DFT results

* GeSi5 (Cc), P atom occupying a Si lattice site (site 3 of 5), 1 in 60: hybrid DFT (HSE06) calculated E_LUMO − E_HOMO 0.000 eV
* pyrite-type GeN2 (Pa-3), Mg substituting for Ge, 25% Mg: hybrid DFT (HSE06) calculated E_LUMO − E_HOMO 0.000 eV, highest spin magnetic moment among all atomic sites 0.231 μB